## bare Cu(110) surface, MoO2Cl2 adsorbed on a full inhibitor layer of butanethiol (bound by BuSH → C4H9S* + ½ H2; 5.6 per nm²), in-plane cell area 1.08 nm²
rev-vdW-DF2//r²SCAN+rVV10 results
remark: not checked against measurements
molecular adsorption energy (negative if bound): -0.38 eV

## amorphous HfO₂ surface with an OH density of 6.7 nm⁻², diethylzinc adsorbed on a full inhibitor layer of butanethiol (bound by BuSH + OH* → C4H9S* + H2O; 3.3 per nm²), less one molecule per cell,, in-plane cell area 1.19 nm²
r²SCAN+rVV10 results
remark: not checked against measurements; one patch of a glass that a learned potential made
molecular adsorption energy (negative if bound): -0.77 eV

## clean TiN(100) surface, dicarbonyl(cyclopentadienyl)(ethyl)ruthenium adsorbed on a full inhibitor layer of acetic acid (bound by AcOH → C2H3O2* + ½ H2; 5.6 per nm²), less one molecule per cell,, in-plane cell area 1.78 nm²
optB88-vdW//r²SCAN+rVV10 results
remark: not checked against measurements
molecular adsorption energy (negative if bound): -1.36 eV

## bare W(110) surface, tris(acetylacetonato)ruthenium adsorbed, in-plane cell area 1.48 nm²
RPBE//r²SCAN+rVV10 results
remark: not checked against measurements; crowded by its periodic images; the adsorbed molecule has a nearly broken bond
molecular adsorption energy (negative if bound): -2.21 eV

## bare Ru(0001), bis(diethylamino)silane adsorbed on a full inhibitor layer of butanethiol (bound by BuSH → C4H9S* + ½ H2; 5.7 per nm²), 1.57 nm² cell
rev-vdW-DF2//r²SCAN+rVV10 results
remark: not checked against measurements
molecular adsorption energy (negative if bound): -0.53 eV

## amorphous SiO₂ surface with an OH density of 4.1 nm⁻², bis(ethylcyclopentadienyl)ruthenium adsorbed on a full inhibitor layer of benzoic acid (bound by PhCOOH + OH* → C7H5O2* + H2O; 3.4 per nm²), less one molecule per cell,, in-plane cell area 1.45 nm²
r²SCAN+rVV10 results
remark: not checked against measurements; one patch of a glass that a learned potential made; the slab has a lower form
molecular adsorption energy (negative if bound): -1.24 eV